SrAu4Cd2 [I4/mmm] was studied in r²SCAN, where its calculated density equals 12.39 g/cm^3, its energy relative to the most stable decomposition products equals -47 meV per atom, its atomisation energy per atom equals 3.03 eV atom⁻¹ and its density of states at the Fermi level equals 0.23 per eV per atom.
Within GGA-PBEsol, K2Se3 [Cmc21] is found to have a calculated density of 3.59 g/cm^3. When K2Se3 (Cmc21) is measured, the density is 3.31 g/cm³ (directly measured, not X-ray density).
Within r²SCAN, cubic CdO2 [Pa-3] is found to have a calculated density of 6.39 g/cm^3, an energy relative to the most stable decomposition products of 177 meV per atom and an atomisation energy per atom of 2.92 eV atom⁻¹.
CdInCl3 [R3m] was studied in r2SCAN+rVV10, where its calculated density equals 3.99 g/cm^3, its energy relative to the most stable decomposition products equals 51 meV per atom and its atomisation energy per atom equals 2.80 eV atom⁻¹.
Li2PdP [P6_3/mmc] was studied in r²SCAN, where its calculated density equals 4.39 g/cm^3, its energy relative to the most stable decomposition products equals 10 meV per atom, its atomisation energy per atom equals 3.38 eV atom⁻¹ and its density of states at the Fermi level equals 0.39 per eV per atom.
Within r2SCAN+rVV10, Rb2NaCuS2 [Ibam] is found to have a calculated density of 3.40 g/cm^3, an energy relative to the most stable decomposition products of 44 meV per atom and an atomisation energy per atom of 3.21 eV atom⁻¹.
Within r2SCAN+rVV10, Li2PdI6 [C2/m] is found to have a calculated density of 4.75 g/cm^3, an energy relative to the most stable decomposition products of 92 meV per atom and an atomisation energy per atom of 2.41 eV atom⁻¹.
CaHg2TiCl6 [Fm-3m] was studied in r2SCAN+rVV10, where its calculated density equals 4.46 g/cm^3, its energy relative to the most stable decomposition products equals 143 meV per atom and its atomisation energy per atom equals 3.30 eV atom⁻¹.
Within r²SCAN, Ba3CaF8 [Pm-3m] is found to have a calculated density of 4.62 g/cm^3, an energy relative to the most stable decomposition products of 42 meV per atom and an atomisation energy per atom of 5.43 eV atom⁻¹.
KCu4P2 [R-3m] was studied in r²SCAN, where its calculated density equals 5.10 g/cm^3, its energy relative to the most stable decomposition products equals -9 meV per atom, its atomisation energy per atom equals 3.58 eV atom⁻¹ and its density of states at the Fermi level equals 0.23 per eV per atom.
Within r²SCAN, RbCu4Se3 [P4/mmm] is found to have a calculated density of 5.94 g/cm^3, an energy relative to the most stable decomposition products of 12 meV per atom, an atomisation energy per atom of 3.44 eV atom⁻¹ and a density of states at the Fermi level of 0.39 per eV per atom.
Within r²SCAN, Co3RhN [Pm-3m] is found to have a calculated density of 9.16 g/cm^3, an energy relative to the most stable decomposition products of 69 meV per atom, an atomisation energy per atom of 4.82 eV atom⁻¹ and a density of states at the Fermi level of 0.95 per eV per atom.